DFT results

formula, method, energy after the jump minus energy before [eV], migration barrier [eV]
"Be atom migrating along Si(0)–Si(II)–O in Si(001)–SiO₂ interface model A (entry 12, 2.33 Å Si–Si bond, 138° Si–O–Si angle) strained by +4.0%", PET-MAD (a learned potential), -1.30, 0.308
"Se hopping along Si³⁺-O-Si⁴⁺ at a Si(001)/SiO2 interface, model A (across 12: Si-O-Si 140°)", "HSE06 (CP2K, on a learned potential's structure, auxiliary basis: admm-tz2p)", 0.0218, 1.41